{"compound": "ordered Hf0.5Zr0.5O2", "space_group": "Pc", "system": "pair made of substitutional tantalum on the hafnium site and substitutional scandium on the hafnium site, an ordered alloy, in its lowest form at each charge", "method": "HSE06", "remark": "the supercell may bias an open shell's anisotropy; not checked against measurements", "rate of change of the formation energy with equibiaxial tensile strain in (001), charge +1, Fermi level at the top of the valence band [meV/%]": 68, "formation energy change per unit tensile strain under [100] uniaxial stress, q = +1, EF at the valence band maximum [meV/%]": 9}